Calculated properties

When ScSi2NbO8 (I-4m2) ((001) biaxial strain, ε = +3.6%) is calculated with HSE, the calculated minimum direct energy gap is 4.234 eV.
We ran HSE on CdSnO2 (Pm) and found that its calculated minimum direct energy gap is 1.716 eV.